{"compound": "YNbO4 (yttrium niobium oxide)", "space_group": "#12", "method": "MACE-MPA-0 (machine-learned potential)", "total energy with respect to the I41/a structure [meV atom⁻¹]": 71.69}
{"compound": "PbWO4", "space_group": "Cmcm", "method": "PET-MAD-S 1.6 (machine-learned potential)", "total energy with respect to the I41/a structure [meV atom⁻¹]": 66.49}